With r²SCAN, we obtain for the (0001) surface of MgZn3 in R-3m (ending in MgZn2 over 3 Zn and, on the other side, ending in 3 Zn over Mg) an average surface formation energy of 0.91 J/m^2 and a half the trace of the mean surface stress tensor (tensile positive) of 2.4 N/m.

Calculations on the (021) surface plane of NiOZr3 in Cmcm (top layer Zr, then O and, on the other side, top layer Ni, then Zr) with r²SCAN yield an average surface formation energy of 2.02 J/m^2 and a half the trace of the mean surface stress tensor (tensile positive) of 1.1 N/m.

With r²SCAN, we obtain for the (11-23) surface of MgIr3Si7 in R-3c (ending in Mg over Si and, on the other side, ending in Si over Si and 2 Si) an average surface formation energy of 1.31 J/m^2 and a half the trace of the mean surface stress tensor (tensile positive) of 2.7 N/m.

With r²SCAN, we obtain for the (001) surface plane of As7Ca4Ir8 in P2_1/m (top layer Ir, then As and CaAs and, on the other side, top layer Ca, then Ir) an average surface formation energy of 1.02 J/m^2 and a half the trace of the mean surface stress tensor (tensile positive) of 0.7 N/m.

With r²SCAN, we obtain for the (100) surface plane of TbZn3 in Pnma (top layer Zn, then Zn and, on the other side, top layer Zn, then TbZn) an average surface formation energy of 1.32 J/m^2 and a half the trace of the mean surface stress tensor (tensile positive) of 0.7 N/m.

With r²SCAN, we obtain for the (101) surface plane of BaO6Ta4 in P4/mmm (top layer O (out of TaO2), then TaO (out of TaO2) and BaTa and, on the other side, top layer O (out of TaO2), then TaO (out of TaO2) and TaO2) an average surface formation energy of 1.88 J/m^2 and a half the trace of the mean surface stress tensor (tensile positive) of 1.8 N/m.

With r²SCAN, we obtain for the (111) surface plane of CsNa2Si17 in Fd-3m (top layer Na, then CsSi6 and, on the other side, top layer CsSi6, then 3 Si) an average surface formation energy of 0.84 J/m^2 and a half the trace of the mean surface stress tensor (tensile positive) of -1.0 N/m.

With r²SCAN, we obtain for the (001) surface plane of Cu2S4Ti in Imma (top layer half a plane of Cu, then 2 S) an average surface formation energy of 0.45 J/m^2 and a half the trace of the mean surface stress tensor (tensile positive) of 0.0 N/m.